DFT results

TiNiPt2AlGa (Pmm2), Pmm2 order with 50% unlike pairs by MACE-MPA-0 (machine-learned potential) => energy difference ΔE with respect to the Pmm2 arrangement having 0% dissimilar-atom pairs -1.526 meV atom⁻¹
L12 Co3V by MS-B86bl => ΔH_f -0.2 eV per atom